Crystal & Space group & Theory & Average volume per atom [A^3/atom] \\
\hline
Zn2GeSiN4 & P21 & DFT-r2SCAN & 10.8 \\
Pb3ZrSn2O9 & Amm2 & DFT-r2SCAN & 14.1 \\